Computed values

Formula, Symmetry, Theory, Result, experiment
InNb4O5F, P4/mmm, DFT-r2SCAN, density 6.59 g/cm³; E_compound − E_competing phases 74 meV per atom; atomization energy per atom 6.21 eV/atom; density of states at the Fermi energy 0.18 per eV per atom, -
GaGeSiP, R3m, DFT-r2SCAN, density 4.03 g/cm³; atomization energy per atom 3.94 eV/atom, -
PbMnSBr2, Pnma, r²SCAN+U+rVV10, density 5.75 g/cm³; E_compound − E_competing phases 42 meV per atom, -
Ni1 O9 P2 W1, Pnma, r²SCAN+U, density 4.32 g/cm³; E_compound − E_competing phases 59 meV per atom, -
Al3 Mg1, R-3m, DFT-PBEsol, density 2.48 g/cm³; E_compound − E_competing phases 36 meV per atom; density of states at the Fermi energy 0.42 per eV per atom, -
Be4AsTe3, I-42m, r²SCAN+rVV10, density 4.93 g/cm³; E_compound − E_competing phases 92 meV per atom; atomization energy per atom 3.57 eV/atom; density of states at the Fermi energy 0.28 per eV per atom, -
AlSeBr, R3m, r²SCAN+rVV10, density 3.78 g/cm³; E_compound − E_competing phases -13 meV per atom; atomization energy per atom 3.76 eV/atom, "AlSeBr (monoclinic, P21/m): density 2.98 g/cm³"
O8 Sm1 Tl1 W2, C2/c, r²SCAN+rVV10, density 8.71 g/cm³; E_compound − E_competing phases -37 meV per atom, -
Al8 Ba3 Sn1 Te16, C2, DFT-r2SCAN, density 4.66 g/cm³; E_compound − E_competing phases 14 meV per atom; atomization energy per atom 3.58 eV/atom, -
Cd7 Mg1 Te16, P-1, DFT-r2SCAN, density 6.34 g/cm³; E_compound − E_competing phases 58 meV per atom; atomization energy per atom 2.26 eV/atom, -
C3 Cr1 Sc2, P63/mmc, DFT-PBEsol, density 4.51 g/cm³; E_compound − E_competing phases 57 meV per atom; density of states at the Fermi energy 0.31 per eV per atom, -
Ge3 Mg1 P2, I-4m2, DFT-r2SCAN, density 3.76 g/cm³; E_compound − E_competing phases 66 meV per atom; atomization energy per atom 3.56 eV/atom; density of states at the Fermi energy 0.01 per eV per atom, -
TlInF6, P21/m, DFT-r2SCAN, density 7.50 g/cm³; atomization energy per atom 3.61 eV/atom, -
Ga6 N5 O1, P3m1, DFT-r2SCAN, density 5.99 g/cm³; E_compound − E_competing phases 51 meV per atom; atomization energy per atom 4.44 eV/atom, -
Hf2 Ir1 Rh1, Cmcm, DFT-r2SCAN, density 15.30 g/cm³; E_compound − E_competing phases -24 meV per atom; atomization energy per atom 7.39 eV/atom; density of states at the Fermi energy 0.33 per eV per atom, -
C2 Ga6 Ta9 W1, P312, DFT-r2SCAN, density 13.91 g/cm³; E_compound − E_competing phases -2 meV per atom; atomization energy per atom 6.65 eV/atom; density of states at the Fermi energy 0.28 per eV per atom, -
Ca4LaBiTe4, I4/m, DFT-r2SCAN, density 5.03 g/cm³; E_compound − E_competing phases 36 meV per atom; atomization energy per atom 4.13 eV/atom, -
Na3P (trisodium phosphide), P213, DFT-r2SCAN, density 1.97 g/cm³; E_compound − E_competing phases 51 meV per atom, Na3P (P63/mmc): density 1.74 g/cm³
O12 Sr4 Ta1 Ti3, Im-3m, DFT-r2SCAN, density 5.87 g/cm³; E_compound − E_competing phases 2 meV per atom; atomization energy per atom 6.57 eV/atom; density of states at the Fermi energy 0.20 per eV per atom, -
PdSnSe, Pca21, vdW-DF3-opt2, density 7.96 g/cm³; E_compound − E_competing phases -42 meV per atom; density of states at the Fermi energy 0.13 per eV per atom, -
B6 O12 W1, R-3, DFT-r2SCAN, density 3.46 g/cm³; E_compound − E_competing phases 60 meV per atom; atomization energy per atom 6.60 eV/atom, -
Cd1 Mg2 Sb6 Sr3 Zn3, P3m1, DFT-r2SCAN, density 5.18 g/cm³; E_compound − E_competing phases 13 meV per atom; atomization energy per atom 2.68 eV/atom, -
HBO2 (metaboric acid), Cc, DFT-r2SCAN, density 2.64 g/cm³; E_compound − E_competing phases 63 meV per atom; atomization energy per atom 5.50 eV/atom, "HBO2 (cubic, P-43n): density 2.486 g/cm³ (298 K)"
K1 S3 U1, Pnma, DFT-r2SCAN, density 4.57 g/cm³; E_compound − E_competing phases -8 meV per atom; atomization energy per atom 4.67 eV/atom, -